Q: What does r²SCAN give for the potassium zinc phosphide KZnP (space group P-6m2, #187) (on the lattice of RbZnP)?
A: The C33 is 44.45 GPa, the C44 is 9.98 GPa, the νH is 0.210, the polycrystalline longitudinal sound velocity is 4.633 km/s, the polycrystalline transverse sound velocity is 2.807 km/s and the Debye temperature ΘD from the average sound velocity is 311.3 K.

In experiments on SrO (Fm-3m), the electron mass is 0.77 m_e (polaron, Hall mobility).
Task: estimate the r²SCAN result for the strontium oxide SrO (space group P6_3/mmc, #194).
Answer: electron effective mass 0.72 mₑ

Q: What does r²SCAN give for the Co-Pt-Al compound Co4PtAl3 (space group P4mm, #99)?
A: The magnetic moment is 0.71 Bohr magnetons per atom.

Task: estimate the r²SCAN result for IrAsTe (space group Pca2_1, #29) (-2.25% uniaxial strain along [010], other dimensions held).
Answer: electron effective mass 0.73 mₑ

Q: What does HSE06+D3 give for COSe (space group R3m, #160) (+4.5% biaxial strain in the (10-10) plane)?
A: The cell volume per atom is 27.4 A^3/atom.

Task: estimate the GGA-PBEsol result for Si2Ge (space group P63/mmc) (on the lattice of Ni2Ge).
Answer: N(E) within ~0.2 eV of EF 0.389 states/eV per atom

Q: What does HSE give for Ba2VO3H (space group Immm, #71) (at 6 GPa)?
A: The theoretical band-gap energy is 2.91 eV.

Task: estimate the rev-vdW-DF2 result for the Hf-Pd-Zn compound Hf2PdZn (space group Fm-3m, #225).
Answer: B0 136 GPa

Q: What does HISS give for ordered Ge6.5Si0.5C (space group Cm, #8)?
A: The cell volume per atom is 19.1 A^3/atom.

Task: estimate the r²SCAN result for V2Re7 (space group P-3m1) (-1.6% biaxial strain in the (0001) plane).
Answer: a-axis lattice constant 4.268 Å, lattice parameter c 8.073 Å, mass per unit volume 18.33 g cm⁻³, average distance from each atom to its closest neighbor 2.598 Å, minimum first-shell coordination distance d_min of V 2.601 Å and longest V bond length in the first coordination shell 2.704 Å

Q: What does r²SCAN+rVV10 give for ordered TiSe0.25Te1.75 (space group P3m1, #156)?
A: The cell volume per atom is 27.4 A^3/atom.

Q: What does PET-MAD-S 1.6 (machine-learned potential) give for MgAuF5 (space group P-1)?
A: The cell volume per atom is 13.6 A^3/atom.

Task: estimate the Stillinger-Weber (force field) result for Cd4SSeTe2 (space group P-4m2).
Answer: cell volume per atom 29.9 A^3/atom

Q: What does r²SCAN+D3(BJ) give for Hf3TiS4Se4 (space group P-3m1)?
A: The formation energy is -1.66 eV per atom.

Q: What does optB86b-vdW+U give for AmOBr (space group P4/nmm, #129)?
A: The theoretical band-gap energy is 1.86 eV.

Q: What does PET-OMat-S (machine-learned potential) give for the nickel boride NiB4 (space group R-3m, #166) (-1.6% biaxial strain in the (0001) plane)?
A: The cell volume per atom is 7.1 A^3/atom.

Task: estimate the HSE result for the Zr-Cr-Mn-Co compound Zr2CrMnCo2 (space group Cmcm, #63) (+3% biaxial strain in the (100) plane) (remark: doubtful: it relaxed to a cell whose proportions differ from the given one's by over 8%).
Answer: cell volume per atom 17.7 A^3/atom

Task: estimate the HSE result for Ag5Se2Cl (space group C2/m) (+0.8% biaxial strain in the (001) plane).
Answer: theoretical band-gap energy 1.64 eV

Experiment gives unstrained Mn3Ge (D0_19, P63/mmc) an ordered moment of 2.4 μB (for Mn, 77 K, composition Mn3.4Ge).
Q: What does rev-vdW-DF2 give for Mn3Ge (space group Pm-3n) (on the lattice of Mo3Ge)?
A: The N(E) within ~0.2 eV of EF is 1.229 states/eV per atom, the spin polarisation of the electronic states near the Fermi level is -30.45 % and the maximum atom-resolved spin moment is 3.181 μ_B.

Q: What does HSE give for the Cd-Y-Cu compound CdY2Cu2 (space group P4/mbm, #127)?
A: The N(E) within ~0.2 eV of EF is 0.735 states/eV per atom.

Q: What does r²SCAN give for TiMo5 (space group Cmmm)?
A: The cell volume per atom is 15.6 A^3/atom.

Q: What does r²SCAN give for ordered GaSe0.2S0.8 (space group Immm, #71)?
A: The B0 is 72 GPa.

Task: estimate the GGA-PBEsol result for URhSn (space group P-62m).
Answer: formation energy -0.38 eV per atom

Task: estimate the PET-OMat-S (machine-learned potential) result for the cobalt gallium germanide Co3Ga2Ge2 (space group R-3m, #166).
Answer: formation energy -0.24 eV per atom